Simulation summary

NbGeSi2O8 (Pm) / r²SCAN / ΔEf -2.58 eV atom⁻¹